First-principles data

MgHg₂S₃ (Cc) by DFT (r2SCAN) -> mean atomic volume 24.8 Å³ per atom
Sn₂Si₃C₄Ge (R3m) by HSEsol -> mean atomic volume 14.1 Å³ per atom
TiNiSi₂ (P4/nmm) by DFT-PBEsol -> C33 213.1 GPa, C44 123.0 GPa, νH 0.228, longitudinal wave velocity of the polycrystalline aggregate 7.329 km s⁻¹, polycrystalline transverse sound velocity 4.353 km s⁻¹, elastic-constant Debye temperature TD 610.1 K
Fr₂CaZnI₆ (P-3m1) by PET-MAD-S 1.6 (machine-learned potential) -> compression modulus 11 GPa
HfZrTiS6 (P3m1) by r²SCAN+D3(BJ) (remark: doubtful) -> effective mass of electrons 1.03 m0
HfGe₂TiO₈ (Cmmm) by mBJ -> calculated electronic band gap 2.84 eV
CB₄Cl₆O (R3m) by r²SCAN+D3(BJ) -> calculated electronic band gap 4.49 eV
LuSi₂TaO₈ (I-4m2) by DFT-PBEsol (remark: without LO-TO splitting) -> top zone-centre optical mode 1048 1/cm
GaAsSiS (P3m1) by HSE06+D3(BJ) -> effective mass of electrons 0.39 m0
K₃MgCdBiO₆ (C2) by hybrid DFT (HSE06) (remark: without LO-TO splitting) -> top zone-centre optical mode 549 1/cm
ZrMo₂CN₂ (Imm2) by DFT-PBEsol -> formation energy from the elements -0.68 eV per atom
Y₂Ga (I4/mmm) by MACE-MPA-0 (machine-learned potential) -> mean atomic volume 26.7 Å³ per atom
CaIn₂O₄ (Fd-3m), ε_biax = -2.4% in the (001) plane by r²SCAN+rVV10 -> E_strain 5.777 meV per atom, average in-plane stress (tensile positive) -2.798 GPa
BeZn2S3 (Imm2), at 9 GPa by DFT (r2SCAN) -> low-frequency dielectric constant 7.5
Au₂In₂Sb (P-3m1), uniaxially strained by -4.5% along [11-20], zero transverse strain by hybrid DFT (HSE06) -> density of states within about 0.2 eV of the Fermi energy 0.332 states/eV per atom, E_strain 10.74 meV per atom, uniaxial stress σ (positive in tension) -3.547 GPa
SrLaIr (Cmcm) by DFT-PBEsol -> density 7.307 g/cc, nearest-neighbor distance averaged over all atoms 2.978 angstrom, lattice parameter a 3.959 angstrom, lattice parameter b 22.79 angstrom, c 4.220 angstrom, Ir-site bond length averaged over the 2 nearest neighbours 2.919 angstrom
Al2B (P-3m1), on the lattice of Al2C by r²SCAN+D3(BJ) (remark: without LO-TO splitting) -> top zone-centre optical mode 665 1/cm
CsCu₂BiCl₆ (R-3), at a pressure of 1 GPa by hybrid DFT (HSE06) -> calculated Eg^dir 3.637 eV
MgScAgNi (F-43m) by PET-OMat-S (machine-learned potential) -> GH 26.70 GPa, aggregate Young's modulus Y (VRH) 72.50 GPa, C11 106.2 GPa, C12 74.03 GPa, C44 37.49 GPa, νH 0.357
Sc3In2N5 (C2/m) by r²SCAN-L -> mean atomic volume 11.9 Å³ per atom
W₂SiGe₃ (C2) by hybrid DFT (HSE06) -> density of states within about 0.2 eV of the Fermi energy 0.322 states/eV per atom
TaPd₂Ni (P4/mmm), ε_biax = -3.6% in the (001) plane by vdW-DF2 -> net magnetization 0.14 μB per atom
In₂Ga₃Sb₂As₃ (Imm2) by DFT (r2SCAN) -> lowest zone-center optical phonon frequency (negative if imaginary) 39.68 1/cm
Hg₄SSe₂Te (P-4m2) by Stillinger-Weber (force field) -> compression modulus 51 GPa